DFT results

a learned potential, quasi-harmonic to first order, on a structure that the potential relaxed and DFT didn't run on TiNiGe (Pnma, no. 62) finished: linear thermal expansion coefficient α_c at 300 K calculated with a machine learning interatomic potential = 8.1 10⁻⁶/K